Computed values

With PET-MAD-S 1.6 (machine-learned potential), we obtain for B4PAsSb2 (Pmm2, No. 25) a bulk modulus B0 of 127 GPa. Calculations on Mg2HgS2Se (R3m, No. 160) with PET-OMAD-S+D3(BJ) (machine-learned potential) yield a bulk modulus B0 of 57 GPa. Calculations on NiCu (Pmma, No. 51) with HSE06 hybrid DFT (remark: doubtful: a missing or small moment may come from starting with too little spin, or none) yield a bulk modulus B0 of 166 GPa. Calculations on AlCdCsP2 (C2/m, No. 12) with PET-MAD-S 1.6 (machine-learned potential) yield a bulk modulus B0 of 31 GPa. Calculations on BeAg2SiTe4 (I-42m) with MACE-MPA-0 (machine-learned potential) yield a bulk modulus B0 of 42 GPa. Calculations on ScMgNO (Pbcm, No. 57) with SevenNet-0 (machine-learned potential) yield a bulk modulus B0 of 131 GPa. Calculations on Ag2Cu7 (P-31m, No. 162) with EAM (force field) yield a bulk modulus B0 of 110 GPa. With DFT (PBEsol), we obtain for MgCdRh8Zn4Sn2 (I4/mmm) a bulk modulus B0 of 181 GPa. With r2SCAN meta-GGA, we obtain for Au5Mo (Cmmm, No. 65) (remark: not the ground state) a bulk modulus B0 of 147 GPa. With rVV10, we obtain for As4SeS2 (R-3m, No. 166) a bulk modulus B0 of 45 GPa. With PET-OMat-S (machine-learned potential), we obtain for BiLu5Se4 (Immm, No. 71) a bulk modulus B0 of 74 GPa. With r2SCAN meta-GGA, we obtain for V5CuFe4 (P4/mmm) (remark: doubtful: it relaxed to a cell whose proportions differ from the given one's by over 8%) a bulk modulus B0 of 115 GPa.